DFT results

Compound; Space group; System; Functional; Mean atomic volume [Å^3/atom]
NbRuSi; P-6m2, #187; biaxially strained by +3% in the (10-10) plane; rev-vdW-DF2; 16
ScSb3Se4Te2; Cm; -; r²SCAN+D3(BJ); 29